Simulation summary

## a single Co adatom on Co(10-10)
RPBE results
d<sub>min</sub>(adatom–Co) at the saddle point of the lowest-energy hopping path: 2.17 Å
vertical distance above the clean surface's outermost atom at the saddle of the minimum-barrier hop: 1.31 Å
QTAIM (Bader) charge at the saddle point of the lowest-barrier hop: 0.05 e
magnitude of the Hirshfeld atomic spin population N↑ − N↓ of the adatom at the easiest hop's saddle point: 2.16 μB